Computed values

Task: estimate the DFT-r2SCAN result for tetragonal (P42/nmc) ZrO2 with Y on 9.38% of the cation sites and V on 9.38% of the cation sites (stress-free, one quasi-random Zr26Y3V3O64 cell) (remark: not checked against measurements).
Answer: theoretical band-gap energy (counting any defect levels) 2.6 eV